At the DFT (LDA) level, a (010) slab of Rh₄NiZn (C2/m) (t_film = 15.7 Å) shows a DOS near EF (about ±0.2 eV) of 1.637 states/eV per atom.